We ran PBEsol on ScRe5Sn2C2 (I4/mmm) and found that its ΔH_f is 0.32 eV/atom.
We ran PBE on trigonal CoAgCu (P3m1) (-4.5% biaxial strain in the (0001) plane) and found that its calculated energy band gap is 0.00 eV.
We ran SevenNet-0 (machine-learned potential) on tetragonal InAuO (P4/mmm) (remark: doubtful: it relaxed to a cell whose proportions differ from the given one's by over 8%) and found that its lowest Γ-point phonon frequency excluding acoustic modes (imaginary reported as negative) is -60.98 1/cm.
When cubic NaLiMn4S8 (F-43m) (-0.5% biaxial strain in the (110) plane) is calculated with PBEsol (remark: doubtful), the near-Fermi-level density of states (DOS, window half-width ≈ 0.4 eV) is 0.488 states/eV per atom and the spin polarization near E_F is -85.08 %.
We ran PBE+D3(BJ) on orthorhombic CdZnGeO4 (Imma) and found that its average electron effective mass is 0.20 m0.
When monoclinic In2GaAlS6 (Cm) (+1% biaxial strain in the (010) plane) is calculated with PET-MAD-S 1.6 (machine-learned potential), the mean atomic volume is 22.7 A^3/atom.
When monoclinic In4N3Cl3 (Cm) (+0.5% biaxial strain in the (001) plane) is calculated with revPBE+D3(BJ), the calculated smallest valence-to-conduction band gap at the same k-point is 0.525 eV.
We ran PET-OMat-S (machine-learned potential) on In3Ga2N4As (Imm2) and found that its lowest Γ-point phonon frequency excluding acoustic modes (imaginary reported as negative) is 16.10 1/cm.
When 3R-NbS2 is calculated with PBE+D3(BJ), the near-Fermi-level density of states (DOS, window half-width ≈ 0.2 eV) is 0.859 states/eV per atom and the average v_F is 2.490 10⁵ m/s.
We ran PBE+D3(BJ) on tetragonal NaHgAs (P4/nmm) and found that its lowest Γ-point phonon frequency excluding acoustic modes (imaginary reported as negative) is -37.95 1/cm.
When trigonal Mg4Se3Te (P3m1) is calculated with PET-MAD-S 1.6 (machine-learned potential), the ΔH_f is -1.36 eV/atom.
We ran PBE on Cd2ZnF6 (Immm) and found that its average electron effective mass is 0.38 m0.
When cubic spinel CdIn2O4 (-0.75% biaxial strain in the (001) plane) is calculated with PBE+D3(BJ), the calculated energy band gap is 1.08 eV.
We ran PBE+SOC on tetragonal TaSnC2 (P-4m2) and found that its density of states at the Fermi level is 0.455 states/eV per atom and its average v_F is 4.707 10⁵ m/s.
We ran PBE on SiO2 (P6222) (+1.2% biaxial strain in the (0001) plane) and found that its E_strain is 1.748 meV atom⁻¹ and its half-trace of the in-plane stress tensor (compression negative) is 1.754 GPa.
When 4H-ZnS is calculated with Stillinger-Weber (force field), the lowest Γ-point phonon frequency excluding acoustic modes (imaginary reported as negative) is 56.92 1/cm.